Computed values

When HAsTe3 [R-3] (at 1 GPa) is calculated with PBE+D3(BJ), the V/N is 22.2 Å^3/atom.
We ran DFT (PBE) on CrTaO4 [Cmmm] (-2% biaxial strain in the (001) plane) and found that its V/N is 10.8 Å^3/atom.
When ordered Sn₀.₅Ge₀.₅ [No. 225] is calculated with r2SCAN+rVV10, the V/N is 23.4 Å^3/atom.
We ran PET-OMat-S (machine-learned potential) on C15 Pd₂Eu and found that its V/N is 20.0 Å^3/atom.
We ran PET-OMat-S (machine-learned potential) on Cd₃Se₂Te [No. 156] and found that its V/N is 32.0 Å^3/atom.
When ordered Mg₀.₅Zn₀.₅Te [No. 115] is calculated with DFT (PBEsol), the V/N is 30.6 Å^3/atom.
When VTiMoNbSi₄ [No. 25] (+1.2% isotropic strain within the (010) plane) is calculated with PET-MAD-S 1.6 (machine-learned potential), the V/N is 14.8 Å^3/atom.
When Bi₄In₂Ca₃ [No. 58] is calculated with SevenNet-0 (machine-learned potential), the V/N is 33.0 Å^3/atom.
We ran DFT (LDA) on AlAgMn₂ [No. 123] (spin-restricted) and found that its V/N is 12.5 Å^3/atom.
We ran r2SCAN+D3(BJ) on CuPt-ordered InGaSb2 [R3m] and found that its V/N is 31.5 Å^3/atom.
We ran vdW-DF2 on IrRu₂TiO₈ [No. 10] (-0.8% uniaxial strain parallel to [100]) and found that its V/N is 11.4 Å^3/atom.
When MnInRb₂P₂ [No. 64] is calculated with DFT (PBE), the V/N is 34.6 Å^3/atom.